Calculated properties

We ran SevenNet-l3i5 (machine-learned potential) on Ge₃Sn₃Si₂ (space group #8) and found that its formation enthalpy is 0.07 eV/atom. When YGaAl₂O₆ (space group #146) is calculated with PBE, the formation enthalpy is -2.77 eV/atom. When TiCuAl₂ (space group #123) is calculated with PBEsol, the formation enthalpy is -0.34 eV/atom. We ran PBE on a two-dimensional (2D) nanosheet of niobium(IV) selenide (space group #194) (layer number N = 1) (remark: doubtful: it includes the strain energy of another functional's geometry) and found that its formation enthalpy is -0.81 eV/atom. When In₃GaAs₂Sb₂ (space group #6) is calculated with r²SCAN+D3(BJ) (remark: doubtful: it includes the strain energy of another functional's geometry), the formation enthalpy is -0.02 eV/atom. We ran r2SCAN on NiCu₆ (space group #12) and found that its formation enthalpy is 0.01 eV/atom. We ran PBEsol on Sn₂SeTe (space group #166) and found that its formation enthalpy is -0.36 eV/atom. When a sheet of 1T-Nb2CS2 (space group P-3m1) (1 layer) is calculated with PET-OMat-S (machine-learned potential) (remark: doubtful: it includes the strain energy of another functional's geometry), the formation enthalpy is -0.87 eV/atom. When a sheet of BiSb3Se3Te3 (space group Pm) (1 layer) is calculated with LDA (remark: doubtful: it includes the strain energy of another functional's geometry), the formation enthalpy is -0.18 eV/atom. When Ta₂VN₃ (space group #143) is calculated with LDA (remark: doubtful: it includes the strain energy of another functional's geometry), the formation enthalpy is -1.47 eV/atom. We ran SevenNet-l3i5 (machine-learned potential) on a two-dimensional (2D) nanosheet of Sn₂Pt₂Se₇S and found that its formation enthalpy is -0.35 eV/atom. When ZnCd₃O₄ (space group #221) is calculated with r2SCAN, the formation enthalpy is -1.25 eV/atom. When HfZr2N4 (space group I-42d) is calculated with r2SCAN, the formation enthalpy is -1.61 eV/atom. We ran r2SCAN on Zn₄Te₂SSe (space group #38) (remark: doubtful: it includes the strain energy of another functional's geometry) and found that its formation enthalpy is -0.70 eV/atom. When In₂Ga₂P₃As (space group #8) is calculated with AM05 (remark: doubtful: it includes the strain energy of another functional's geometry), the formation enthalpy is -0.28 eV/atom. We ran LDA on beta-InGaO₃ (remark: doubtful: it includes the strain energy of another functional's geometry) and found that its formation enthalpy is -2.04 eV/atom.